DFT results

At the PBEsol ΔSCF on r2SCAN+rVV10 geometries level, a Cl atom (in Cl2Hf; bonded to Hf, and to Hf of the surface) of the adsorbed product of the step O-H* + O-HfCl3* → (O)2HfCl2* + HCl (earlier: HfCl4 binds at O-H and loses Cl as HCl) on hydroxylated monoclinic HfO2(-111) surface (2.3 terminal OH/nm², 2.3 bridging OH/nm²) (0.76 nm⁻² coverage) (remark: its lab check passed, but had no case like this; the product may have lower forms) shows a Cl 2p3/2 binding energy (referenced to the vacuum level of the adsorbate-free surface, calibrated to one measured line) of 204.59 eV.
According to PBEsol ΔSCF on r2SCAN+rVV10 geometries, a Cl atom (bonded to Si of the surface; one of 2 alike) of reacted WOCl4 (split into Cl2OW (on Si) and 2 × Cl (on Si)) on bare Si(100) slab with p(2×2) dimer buckling (0.85 nm⁻² coverage) (remark: its lab check passed, but had no case like this; other products may be lower) has a Cl 2p3/2 binding energy (referenced to the vacuum level of the adsorbate-free surface, calibrated to one measured line) of 203.99 eV.
At the PBEsol ΔSCF on r2SCAN+rVV10 geometries level, a Cl atom (bonded to Mo, and to 2 Mo of the surface) of intact adsorbed MoO2Cl2 on bare Mo(110) slab (0.89 nm⁻² coverage) (remark: its lab check passed, but had no case like this; partly dissociated, with a bond stretched by over 18%; at best metastable, as a reacted form is lower) shows a Cl 2p3/2 core-level binding energy (CLBE, Fermi-level reference, aligned to one measured peak) of 198.98 eV.
According to PBEsol ΔSCF on r2SCAN+rVV10 geometries, a Cl atom (in AlCl2; bonded to Al, and to Ru of the surface) of reacted AlCl3 (split into AlCl2 (on Ru) and Cl (on Al and Ru)) on bare RuAl(110) (coverage 1.00 per nm²) (remark: its lab check passed, but had no case like this; other products may be lower) has a Cl 2p3/2 core-level binding energy (CLBE, Fermi-level reference, aligned to one measured peak) of 198.75 eV.
According to r2SCAN ΔSCF on r2SCAN+rVV10 geometries, a Cl atom (bonded to Mo, and to 2 Ru of the surface) of intact adsorbed MoOCl4 on Ru(0001), with a quarter layer of O in hcp hollows (2×2) (coverage 0.99 per nm²) (remark: its lab check passed, but had no case like this; at best metastable, as a reacted form is lower) has a Cl 2p3/2 core-level binding energy (CLBE, Fermi-level reference, aligned to one measured peak) of 198.76 eV.
At the r2SCAN ΔSCF on r2SCAN+rVV10 geometries level, a Cl atom (bonded to Zr; one of 4 alike) of intact adsorbed ZrCl4 on am-SiO2 with a surface OH concentration of 4.1 per nm² (0.69 nm⁻² coverage) (remark: its lab check passed, but had no case like this; one small patch, and a learned potential made the glass; the surface is metastable, as it has a lower form) shows a Cl 2p3/2 binding energy (referenced to the vacuum level of the adsorbate-free surface, calibrated to one measured line) of 204.09 eV.
According to PBEsol ΔSCF on r2SCAN+rVV10 geometries, a Cl atom (in ClHf; bonded to Hf) of the adsorbed product of the step O-H* + (O)2HfCl2* → (O)3HfCl* + HCl (earlier: HfCl4 binds at O-H and loses Cl as HCl, then the grafted group loses Cl as HCl to another O-H) on hydroxylated α-Al2O3(0001), with 15.3 bridging OH per nm² (coverage 0.73 per nm²) (remark: its lab check passed, but had no case like this; the product may have lower forms) has a Cl 2p3/2 binding energy (referenced to the vacuum level of the adsorbate-free surface, calibrated to one measured line) of 203.00 eV.
At the r2SCAN ΔSCF on r2SCAN+rVV10 geometries level, a Cl atom (bonded to Si, and to Si of the surface; Cl-Si 2.20 Å, Cl-surface Si 2.26 Å; one of 2 alike) of intact adsorbed SiCl4 on adsorbate-free β-Si3N4(0001) (0.67 nm⁻² coverage) (remark: its lab check passed, but had no case like this; the surface is metastable, as it has a lower form; at best metastable, as a reacted form is lower) shows a Cl 2p3/2 binding energy (referenced to the vacuum level of the adsorbate-free surface, calibrated to one measured line) of 206.62 eV.
According to RPBE ΔSCF on r2SCAN+rVV10 geometries, a Cl atom (in C3H7ClSi; bonded to Si, and to Co of the surface) of reacted Si(nPr)Cl3 (split into C3H7ClSi (on Co) and 2 × Cl (on Co)) on bare Co(0001) slab (1.19 nm⁻² coverage) (remark: its lab check passed, but had no case like this; other products may be lower) has a Cl 2p3/2 core-level binding energy (CLBE, Fermi-level reference, aligned to one measured peak) of 198.79 eV.
At the PBEsol ΔSCF on r2SCAN+rVV10 geometries level, a Cl atom (bonded to Mo; one of 2 alike) of intact adsorbed MoO2Cl2 on AlN(0001), with NH2 on three in four of the top Al atoms and NH3 on the rest (coverage 1.00 per nm²) (remark: its lab check passed, but had no case like this; the slab has an unscreened polarization field; the slab's own field lowers the top's lines by roughly 0.55 eV against the substrate's; less sure, as electrons probably drifted into a level that the hole pulls down) shows a Cl 2p3/2 binding energy (referenced to the vacuum level of the adsorbate-free surface, calibrated to one measured line) of 202.88 eV.
At the RPBE ΔSCF on r2SCAN+rVV10 geometries level, a Cl atom (in CH3Cl2Si; bonded to Si, and to Ir of the surface) of reacted SiMeCl3 (split into CH3Cl2Si (on Ir and O) and Cl (on Ir)) on Ir(111), with a quarter layer of O in fcc hollows (2×2) (coverage 0.98 per nm²) (remark: its lab check passed, but had no case like this; other products may be lower) shows a Cl 2p3/2 core-level binding energy (CLBE, Fermi-level reference, aligned to one measured peak) of 199.18 eV.
According to PBEsol ΔSCF on r2SCAN+rVV10 geometries, a Cl atom (bonded to Si, and to Zr of the surface) of intact adsorbed SiMe3Cl on bare, unpassivated (-111) surface of the monoclinic polymorph of ZrO2 (0.75 nm⁻² coverage) (remark: its lab check passed, but had no case like this; at best metastable, as a reacted form is lower) has a Cl 2p3/2 binding energy (referenced to the vacuum level of the adsorbate-free surface, calibrated to one measured line) of 205.24 eV.